crystal; symmetry; case; theory; calculated smallest direct gap [eV]
SrPbTi2O6; P4/mmm; +2.4% biaxial strain in the (001) plane, other dimensions held; HSE06; 3.262